Computed values

| formula | system | method | electronic energy of the quartet relative to the doublet [eV] |
|---|---|---|---|
| gaseous CoCp(CO)(thf)⁺ | doublet, cation of: carbonyl(cyclopentadienyl)(tetrahydrofuran)cobalt | ωB97M-V//ωB97X-D3(BJ) | 0.37 |